Compound & Space group & System & Method & Result \\
\hline
Ba$_5$Bi$_4$ & No. 64 & - & PBEsol & heat of formation -0.98 eV atom⁻¹ \\
HfNbMo$_2$N$_4$ & No. 164 & P$\bar{3}$m1 configuration, 33% heteroatomic pairs & PET-OMat-S (machine-learned potential) & volume per atom 10.7 Å³ per atom \\